First-principles data

formula & system & theory & remark & result \\
\hline
monoclinic hafnium oxide & As substituting for O (As$_\text{O}$), O site type: 4 × Hf at mean 2.20 Å, spin polarization 1 μB at q = +4 and 0 μB at q = +3 & hybrid DFT (HSE06) & it has rearranged away from the named sites; one charge is never the lowest (negative U); an unsure charge correction; the host also self-traps holes; such barriers missed their lab check, and real ones can be far lower & classical activation energy for hole capture at charge +3, from the CC diagram 0.11 eV; Marcus hole-capture barrier, q = +3 0.09 eV \\
β-silicon nitride & Sb substituting for Si (Sb$_\text{Si}$), overall spin moment 1 μB when the defect charge is 0, 0 μB when it is -1, metastable arrangement when it is 0 & DFT (r2SCAN) & it has rearranged away from the named sites; one charge is never the lowest (negative U); such barriers missed their lab check, and real ones can be far lower & classical activation energy for electron capture at charge 0, from the CC diagram 2.24 eV; Marcus hole-capture barrier, q = -1 0.04 eV \\